Calculated properties

Sr<sub>2</sub>FeNiO<sub>6</sub> (Fm-3m, no. 225), neutral point defect Ni<sub>Fe</sub>, 40-atom cell
functional: r2SCAN meta-GGA
remark: doubtful
DOS spin polarization near E<sub>F</sub>: 1.06 %
total magnetic moment per cell: 12.53 μB

NbRu<sub>3</sub>, (0001) film, about 9 Å thick, with Co for the outermost Ru
functional: r2SCAN meta-GGA
DOS spin polarization near E<sub>F</sub>: -15.82 %
largest single-site spin moment (m<sub>max</sub>): 1.860 μB